a-In-Zn-O (cation ratio In:Zn = 5:1), Zn atom (neighbours O at 1.95, 2.03 and 2.06 Å; H at 1.67 Å; nearest metal In at 3.01 Å; 1.67 Å from the defect) at an O vacancy holding two H (charge +2; as one H on metal and a hydroxyl; the missing O was bonded to 2 In and 1 Zn; nearest metals Zn at 1.8 Å, In at 2.2 Å, In at 2.5 Å, In at 3.4 Å and In at 3.4 Å) by r2SCAN (remark: such values missed their lab check; a learned potential made the glass) => zinc-67 quadrupolar coupling C_Q 17.2 MHz, quadrupole asymmetry parameter η 0.41
amorphous indium gallium zinc oxide with an atomic ratio of In:Ga:Zn = 1:1:2, Zn atom (with a share of the trapped electrons; neighbours O at 1.90, 2.02 and 2.09 Å; nearest metal Ga at 2.46 Å; 1.81 Å from the defect) at an O vacancy with one H 2.1 Å away (charge -1; as H on metal; the missing O was bonded to 1 Ga and 3 Zn; the metals nearest to the vacant site are Ga at 1.5 Å, Zn at 1.7 Å, Zn at 1.8 Å, Zn at 2.0 Å and Zn at 3.3 Å) by LAK on r²SCAN geometries (remark: such values missed their lab check; a learned potential made the glass; it may ionize in a larger cell; metals trap two of the electrons, and in HSE06 such forms are almost never as stable as charge +1; the sign means little, as η is near 1) => zinc-67 quadrupolar coupling C_Q -21.3 MHz, quadrupole asymmetry parameter η 0.94
amorphous In-Zn oxide (In:Zn = 1:1), Zn atom (bonded to 4 O; 2.59 Å from the defect) at an O vacancy holding two H (charge 0; as two H on metals; the missing O was bonded to 3 In; nearest metals In at 1.9 Å, In at 2.3 Å, In at 2.4 Å, Zn at 3.2 Å and Zn at 3.3 Å) by HSE06 on r²SCAN geometries (remark: such values missed their lab check; a learned potential made the glass; includes a lasting rearrangement of the glass) => zinc-67 quadrupolar coupling C_Q 15.0 MHz
a-In-Zn-O (cation ratio In:Zn = 1:2), Zn atom (bonded to 5 O; 3.69 Å from the defect) at an O vacancy with one H 2.6 Å away (charge -1; as H on metal; the missing O was bonded to 2 In and 1 Zn; the metals nearest to the vacant site are Zn at 1.7 Å, In at 1.7 Å, In at 1.9 Å, In at 3.2 Å and Zn at 3.7 Å) by HSE06 on r²SCAN geometries (remark: such values missed their lab check; a learned potential made the glass; metals trap two of the electrons, and in HSE06 such forms are almost never as stable as charge +1; the sign means little, as η is near 1) => zinc-67 quadrupolar coupling C_Q 24.9 MHz